{"formula": "CuIn3P2S2", "sg": "#115", "xc": "DFT (PBEsol)", "bulk modulus K [GPa]": 70}
{"formula": "SrLa2HfO6", "sg": "#146", "xc": "MACE-MPA-0 (machine-learned potential)", "bulk modulus K [GPa]": 107}
{"formula": "SrAu4In", "sg": "#216", "xc": "PET-OMat-S (machine-learned potential)", "bulk modulus K [GPa]": 79}
{"formula": "ordered Mg0.25Cd0.75", "sg": "#221", "xc": "DFT (PBEsol)", "bulk modulus K [GPa]": 57, "experimental value": "Mg0.25Cd0.75 (P63/mmc): bulk modulus = 40.1 GPa (Voigt average from measured stiffnesses)"}
{"formula": "CaLiZrIn", "sg": "#216", "xc": "SevenNet-l3i5 (machine-learned potential)", "bulk modulus K [GPa]": 46}
{"formula": "B2 ScIr", "sg": "#221", "xc": "PET-OMAD-S (machine-learned potential)", "bulk modulus K [GPa]": 164}
{"formula": "ordered CaGeTe1.5Se0.5", "sg": "#6", "xc": "PET-MAD-S 1.6 (machine-learned potential)", "bulk modulus K [GPa]": 34}
{"formula": "ScHfGa6", "sg": "P4/mmm", "xc": "PET-OMat-S (machine-learned potential)", "bulk modulus K [GPa]": 83}